Simulation summary

We ran PBEsol on KNbO3 (perovskite) ((110) film at -2% biaxial strain, space group Amm2) (remark: not checked against measurements) and found that its ΔE_strain relative to the unstrained structure is 38.8 meV per formula unit and its mean in-plane stress σ_∥ (tension positive) is -5.6 GPa. We ran RPBE ΔSCF on r2SCAN+rVV10 geometries on an N atom (bonded to 2 C and Hf; N-C 1.45 Å, N-Hf 2.09 Å) of intact adsorbed HfCp(NMe2)3 on p(2×2)-O/Ir(111) (0.25 ML, fcc hollow) (coverage 0.98 per nm²) (remark: not checked against measurements; the hole is probably overscreened in this small cell; a charge-transfer final state, so the main line may lie higher) and found that its core-level N 1s binding-energy shift (relative to N bonded to 2 C and Hf in gaseous HfCp(NMe2)3, a mean over 3 such atoms, after adding the adsorbate-free surface's work function) is 0.03 eV. We ran transition-state theory on ωB97M-V//r2SCAN+rVV10 on the ligand transfer O* + Hacac → O-H* + acac*, which hands acac to a top Sc atom (originally bonded to 5 O) on bare bixbyite Sc2O3(111) (1.67 nm² cell) (remark: not checked against measurements; a lower path may exist) and found that its log10(k/s⁻¹) from the adsorbed state at 150 °C is 11.5, its log10(k/s⁻¹) from the adsorbed state at 250 °C is 11.7 and its log10(k/s⁻¹) from the adsorbed state at 350 °C is 12.0. We ran PBEsol on r2SCAN geometries on Zn diffusing by the vacancy mechanism in TaN [P-62m] (on Ta's site, paired with a vacancy of Ta) (remark: not checked against measurements; may not be converged with the cell's size) and found that its solute–vacancy binding enthalpy at 0 K (positive when the pair is bound) is -0.11 eV. We ran r²SCAN on interstitial O in bixbyite In2O3 [Ia-3] (charge -2, C3 symmetry, local vibrational mode: the highest of 3, 2-fold degenerate) and found that its kinetic-energy fraction of the mode on an O neighbour 2.61 Å from the defect's O (largest among 3 such O atoms) is 0.03, its kinetic-energy fraction of the mode on an O neighbour 2.61 Å from the defect's O (2nd largest among 3 such O atoms) is 0.03 and its kinetic-energy fraction of the mode on an O neighbour 2.61 Å from the defect's O (3rd largest among 3 such O atoms) is 0.03. When antipolar orthorhombic Hf0.5Zr0.5O2 (space group Pbca) in which yttrium substitutes for 6.25% of the cations and hydrogen for 3.12% of the anions (stress-free, one quasi-random Hf15Zr15Y2O62H2 cell) is calculated with HSE06 on r2SCAN+rVV10 geometries (remark: not checked against measurements), the highest occupied state relative to that of the ferroelectric Pca2_1 phase (anion alignment) is -0.07 eV and the CBM position referenced to the CBM of the polar Pca21 phase, using anion alignment is -0.18 eV. When a shorted capacitor of wurtzite Ga0.67Sc0.33N (0001) between Ir(111) electrodes (8 cation planes thick, ordered alloy with zigzag chains of the rarer cation, fcc Ir strained to fit the film, abrupt single-domain model, at the interface that the polarization points away from) is calculated with r2SCAN+rVV10 (remark: not checked against measurements), the interface distance d from the film's terminal cations to the electrode's first atomic layer is 2.62 Å, the buckling of the first electrode layer is 0.27 Å, the areal Bader charge density of the nearer half of the electrode is 1.58 e/nm², the mean Bader charge q_Bader of the film's outermost N is -1.44 e and the max. height of film N above the film's terminating cation layer is 0.83 Å. When a Zn atom (bonded to 5 O; 3.68 Å from the defect) at an O vacancy holding one H (charge +1; as H on metal; the missing O was bonded to 3 In; nearest metals In at 2.0 Å, In at 2.0 Å, In at 2.2 Å, Zn at 3.3 Å and In at 3.6 Å) in amorphous indium-zinc oxide (5:1 In:Zn) is calculated with r²SCAN (remark: such values missed their lab check; a learned potential made the glass), the QCC C_Q for Zn-67 is -21.5 MHz and the quadrupolar asymmetry is 0.25. When the reaction Pt(acac)2(g) + 6 N2H4(g) → Pt(s) + 6 HCN(g) + 4 CO(g) + 7 H2(g) + 6 NH3(g) (acac: acetylacetonate) is calculated with optB88-vdW//rev-vdW-DF2 (remark: this method missed its lab check, putting depositions too far uphill), the electronic reaction energy ΔE_r is 5.90 eV, the free energy of reaction, ΔG_r, at 200 °C and a partial pressure of 1 bar for each gas is -7.65 eV, the free energy of reaction, ΔG_r, at 300 °C and a partial pressure of 1 bar for each gas is -9.96 eV and the free energy of reaction, ΔG_r, at 400 °C and a partial pressure of 1 bar for each gas is -12.28 eV. We ran HSE06 on the As_Ga–Zn_Ga center in cubic GaAs (in its lowest form at each charge) and found that its ε(0/-1) − E_VBM at ΔV/V = -1.5% (hydrostatic) is 1.094 eV, its ε(0/-1) − E_VBM at ΔV/V = +1.5% (hydrostatic) is 1.042 eV, its charge transition level ε(0/-1) relative to the VBM at -2% biaxial strain in the (001) plane, most favorable defect orientation is 1.010 eV, its charge transition level ε(0/-1) relative to the VBM at +2% biaxial strain in the (001) plane, most favorable defect orientation is 0.878 eV, its thermodynamic transition level (0/-1) relative to the valence band maximum, uniaxial stress along [110] giving -1% strain, energetically preferred orientation is 1.006 eV and its thermodynamic transition level (0/-1) relative to the valence band maximum, uniaxial stress along [110] giving +1% strain, energetically preferred orientation is 1.011 eV. We ran rev-vdW-DF2 on MoF6/Si-terminated Mo3Si(110) with an H precoverage of 14.8 nm⁻² (1.35 nm² cell) and found that its net adsorbate charge (Bader partitioning of the electron density) is -1.34 e, its adsorbate-induced work function change is 0.61 eV and its maximum harmonic vibrational wavenumber of the adsorbate is 675 cm-1. When Mn_Si in zinc-blende Si0.5Ge0.5 (an ordered alloy, charge 0, spin 3/2, about C3v symmetry, nucleus: Mn with 4 Ge at 2.45 to 2.51 Å, part of the defect and with the most spin) is calculated with HSE06 (remark: transition-metal guests' couplings missed their lab check; may be spin-contaminated; sensitive to the k-mesh; the orbital term is left out, and may be large), the manganese-55 hyperfine tensor eigenvalue closest to zero is -26.7 MHz, the manganese-55 hyperfine tensor eigenvalue with the second-largest absolute value is -66.9 MHz, the strongest principal component of the manganese-55 hyperfine interaction is -66.9 MHz and the core-polarization contribution to the ⁵⁵Mn isotropic hyperfine constant is -348 MHz.